With HSE06 hybrid DFT, we obtain for the (11-20) surface of RhPd2In6 intermetallic (P-3m1, #164) (6.7-Å-thick slab) a calculated E_gap of 0.00 eV.
With r2SCAN meta-GGA, we obtain for the (110) surface of Ti3Ru2 intermetallic (P4/mmm, #123) (4.3-Å-thick slab) a calculated E_gap of 0.00 eV.
With HSE06 hybrid DFT, we obtain for CdHfTiO5 (Cmc21) a calculated E_gap of 4.66 eV.
With HSE06 hybrid DFT, we obtain for vanadium tin selenide (VSnSe4) (P-1, #2) a calculated E_gap of 0.00 eV.
Calculations on Mg2Ge2PSb2As (C2) with DFT (PBEsol) yield a calculated E_gap of 0.39 eV.
Calculations on MgZn5SSe5 (Pm, #6) with B1WC yield a calculated E_gap of 2.41 eV.
Calculations on the (110) surface of IrRhZnSn intermetallic (F-43m, #216) (6.6-Å-thick slab) with HSE06 hybrid DFT yield a calculated E_gap of 0.00 eV.
With r2SCAN meta-GGA, we obtain for AlB5N6(100) (C2, #5) (4.0-Å-thick slab) a calculated E_gap of 0.72 eV.